First-principles data

| crystal | case | functional | remark | gallium-71 quadrupolar coupling C_Q [MHz] |
|---|---|---|---|---|
| amorphous InGaZnO4 (a-InGaZnO4) | Ga atom (bonded to 5 O at 1.90 to 2.00 Å), pristine, quenched model 2 | LAK on r2SCAN geometries | such values missed their lab check; a learned potential made the glass; the sign means little, as η is near 1 | 10.2 |